Simulation summary

Rb7Li5Cd3Mn2Fe2Se14 (Cm)
functional: r²SCAN+rVV10
magnetic moment per atom: 0.0 μB per atom

ZnCoFe2V2O10 (No. 31)
functional: r²SCAN+U
rigidity modulus: 41 GPa
elastic modulus (E): 111 GPa

Cu2RuTe3 (No. 166)
functional: r²SCAN+rVV10
cell volume per atom: 20 Å^3/atom

NbMn4Al8 (I4/mmm)
functional: DFT-r2SCAN
highest magnetic moment on any atom: 2.57 μ_B
magnetization: 0.60 T
modulus of the electron spin polarization P(EF): 27 %
E(lowest non-FM order) − E(FM): 54 meV per magnetic atom